r2SCAN predicts that rhombohedral CrSnO2 (R-3m) has an atomic volume of 13 Å^3/atom.
r2SCAN+rVV10 gives a (101) slab of orthorhombic ThTaGe2 (Pnma) a vacuum work function of 3.5 eV.
HSE06, with r2SCAN's spin-orbit correction gives monoclinic Sr3Ga2As4 (C2/c) (light: sun, lifetime: 1, gap: HSE06, bands: semilocal) a calculated energy gap of the cell's light-absorbing material of 1.33 eV.
r2SCAN+rVV10 predicts that a (10-1) slab of monoclinic ZrTiTe3 (P21/m) has a vacuum work function of 4.4 eV.